DFT results

crystal	system	method	remark	result
amorphous-phase In<sub>2</sub>O<sub>3</sub>	O atom (bonded to 4 In; 3.54 Å from the defect) at an O vacancy (charge +2; the missing O was bonded to 4 In; nearest metals In at 2.1 Å, In at 2.3 Å, In at 2.6 Å, In at 2.7 Å and In at 3.3 Å)	r²SCAN	such values missed their lab check; a learned potential made the glass	C_Q(¹⁷O) -1.27 MHz; asymmetry parameter η of the electric field gradient tensor 0.20
amorphous InGaZnO4 of low density (5.53 g/cm³)	O atom (bonded to 1 In, 1 Ga and 2 Zn; 2.74 Å from the defect) at two interstitial H from a split H2 (charge 0; as one H on metal and a hydroxyl; the metals nearest to either H are Zn at 1.6 Å, Ga at 2.4 Å, Zn at 2.5 Å, Ga at 2.6 Å and Zn at 2.7 Å)	LAK on r2SCAN geometries	such values missed their lab check; a learned potential made the glass	C_Q(¹⁷O) -3.03 MHz
amorphous Ga-Zn-O with Ga:Zn = 1:1	O atom (bonded to 2 Ga and 1 Zn; 3.31 Å from the defect) at an O vacancy (charge +2; the missing O was bonded to 2 Ga and 1 Zn; nearest metals Ga at 2.0 Å, Ga at 2.1 Å, Zn at 2.5 Å, Ga at 3.3 Å and Ga at 3.4 Å)	r²SCAN	such values missed their lab check; a learned potential made the glass	C_Q(¹⁷O) 4.96 MHz; asymmetry parameter η of the electric field gradient tensor 0.27
amorphous mixed oxide of indium, gallium and zinc in the atomic proportions 10:1:1	O atom (bonded to 3 In and 1 Ga; to 3 In without the defect; 3.52 Å from the defect) at interstitial H (charge +1; as a hydroxyl; nearest metals Ga at 2.4 Å, In at 2.6 Å, In at 2.8 Å, In at 2.9 Å and Zn at 3.2 Å)	HSE06 on r2SCAN geometries	such values missed their lab check; a learned potential made the glass; includes a lasting rearrangement of the glass	C_Q(¹⁷O) -2.16 MHz
amorphous In-Ga-O with In:Ga = 2:1	O atom (bonded to 4 In; 2.99 Å from the defect) at interstitial H (charge -1; as H on metal; nearest metals Ga at 1.6 Å, In at 2.1 Å, In at 2.6 Å, In at 3.2 Å and In at 3.5 Å)	r²SCAN	such values missed their lab check; a learned potential made the glass; usually not the lowest form at this charge	C_Q(¹⁷O) -2.19 MHz; asymmetry parameter η of the electric field gradient tensor 0.53
amorphous mixed oxide of indium, gallium and zinc in the atomic proportions 1:2:1	O atom (bonded to 1 In, 2 Ga and 1 Zn; 3.22 Å from the defect) at an O vacancy holding one H (charge +1; as H on metal; the missing O was bonded to 1 In and 2 Ga; nearest metals Ga at 1.7 Å, In at 2.7 Å, Ga at 2.9 Å, Ga at 3.0 Å and Zn at 3.1 Å)	HSE06 on r2SCAN geometries	such values missed their lab check; a learned potential made the glass	C_Q(¹⁷O) 1.91 MHz
amorphous In-Ga-Zn oxide (In:Ga:Zn = 3:1:1)	O atom (bonded to 3 In and 1 Zn at 2.02 to 2.33 Å), defect-free, quenched sample 5	r²SCAN	such values missed their lab check; a learned potential made the glass	C_Q(¹⁷O) 4.86 MHz; asymmetry parameter η of the electric field gradient tensor 0.13
amorphous In-Ga-O with In:Ga = 3:1	O atom (bonded to 3 In; 3.77 Å from the defect) at an O vacancy holding one H (charge -1; as H on metal; the missing O was bonded to 3 In and 1 Ga; nearest metals In at 2.1 Å, In at 2.2 Å, Ga at 2.5 Å, In at 2.7 Å and In at 3.6 Å)	r²SCAN	such values missed their lab check; a learned potential made the glass; it may ionize in a larger cell; metals trap two of the electrons, and in HSE06 such forms are almost never as stable as charge +1	C_Q(¹⁷O) 4.03 MHz; asymmetry parameter η of the electric field gradient tensor 0.79
amorphous mixed oxide of indium, gallium and zinc in the atomic proportions 2:3:1	O atom (bonded to 2 In and 1 Ga; 2.60 Å from the defect) at an O vacancy holding one H (charge -1; as H on metal; the missing O was bonded to 1 In and 2 Ga; nearest metals In at 1.8 Å, Ga at 1.8 Å, Ga at 2.4 Å, Zn at 2.8 Å and In at 2.9 Å)	r²SCAN	such values missed their lab check; a learned potential made the glass; metals trap two of the electrons, and in HSE06 such forms are almost never as stable as charge +1	C_Q(¹⁷O) 5.13 MHz; asymmetry parameter η of the electric field gradient tensor 0.51
amorphous In-Ga oxide (In:Ga = 1:1)	O atom (bonded to 2 In and 1 Ga; 2.87 Å from the defect) at an O vacancy (charge +2; the missing O was bonded to 2 In and 1 Ga; nearest metals In at 2.3 Å, In at 2.4 Å, Ga at 3.3 Å, In at 3.4 Å and In at 3.6 Å)	r²SCAN	such values missed their lab check; a learned potential made the glass	C_Q(¹⁷O) 6.49 MHz; asymmetry parameter η of the electric field gradient tensor 0.44
amorphous mixed oxide of indium, gallium and zinc in the atomic proportions 1:1:4	O atom (bonded to 1 In and 2 Zn; 3.32 Å from the defect) at an O vacancy holding one H (charge -1; as H on metal; the missing O was bonded to 1 In and 2 Zn; nearest metals Zn at 1.6 Å, Zn at 1.8 Å, In at 1.8 Å, In at 2.8 Å and Zn at 2.8 Å)	LAK on r2SCAN geometries	such values missed their lab check; a learned potential made the glass; metals trap two of the electrons, and in HSE06 such forms are almost never as stable as charge +1; the sign means little, as η is near 1	C_Q(¹⁷O) -3.51 MHz
amorphous mixed oxide of indium, gallium and zinc in the atomic proportions 2:1:1	O atom (bonded to 1 In, 1 Ga and 1 Zn; 3.45 Å from the defect) at interstitial H (charge -1; as a hydroxyl; nearest metals Zn at 2.6 Å, In at 2.7 Å, In at 3.0 Å, In at 3.1 Å and In at 3.1 Å)	r²SCAN	such values missed their lab check; a learned potential made the glass; metals trap two of the electrons, and in HSE06 such forms are almost never as stable as charge +1; includes a lasting rearrangement of the glass	C_Q(¹⁷O) 5.41 MHz; asymmetry parameter η of the electric field gradient tensor 0.40
amorphous Ga-Zn-O with Ga:Zn = 1:5	O atom (bonded to 1 Ga and 3 Zn; to 1 Ga and 2 Zn without the defect; 3.03 Å from the defect) at an O vacancy with one H 2.5 Å away (charge -1; as H on metal; the missing O was bonded to 1 Ga and 3 Zn; the metals nearest to the vacant site are Ga at 1.6 Å, Zn at 1.6 Å, Zn at 1.7 Å, Zn at 2.5 Å and Ga at 3.2 Å)	LAK on r2SCAN geometries	such values missed their lab check; a learned potential made the glass; metals trap two of the electrons, and in HSE06 such forms are almost never as stable as charge +1	C_Q(¹⁷O) 2.84 MHz
amorphous In-Zn-O with In:Zn = 2:1	O atom (bonded to 2 In and 2 Zn; 2.60 Å from the defect) at interstitial H (charge -1; as a hydroxyl; nearest metals Zn at 2.5 Å, Zn at 2.7 Å, In at 2.7 Å, In at 3.0 Å and In at 3.0 Å)	LAK on r2SCAN geometries	such values missed their lab check; a learned potential made the glass; the structure isn't a minimum in HSE06; it may ionize in a larger cell; metals trap two of the electrons, and in HSE06 such forms are almost never as stable as charge +1; includes a lasting rearrangement of the glass	C_Q(¹⁷O) -1.60 MHz
amorphous mixed oxide of indium, gallium and zinc in the atomic proportions 3:2:1	O atom (of a hydroxyl; neighbours Ga at 1.88 Å (which has 4 O), Zn at 2.07 Å (5 O); H at 0.969 Å; 0.97 Å from the defect) at interstitial H (charge +1; as a hydroxyl; nearest metals Ga at 2.4 Å, Zn at 2.5 Å, Ga at 2.8 Å, Zn at 2.9 Å and Ga at 3.1 Å)	LAK on r2SCAN geometries	such values missed their lab check; a learned potential made the glass; the sign means little, as η is near 1	C_Q(¹⁷O) -6.75 MHz; asymmetry parameter η of the electric field gradient tensor 0.85
amorphous In-Zn-O with In:Zn = 1:2	O atom (bonded to 1 In and 3 Zn; 3.26 Å from the defect) at an O vacancy (charge +2; the missing O was bonded to 2 In and 2 Zn; nearest metals In at 2.4 Å, In at 2.4 Å, Zn at 2.5 Å, Zn at 2.5 Å and Zn at 2.8 Å)	r²SCAN	such values missed their lab check; a learned potential made the glass; includes a lasting rearrangement of the glass	C_Q(¹⁷O) 2.83 MHz; asymmetry parameter η of the electric field gradient tensor 0.71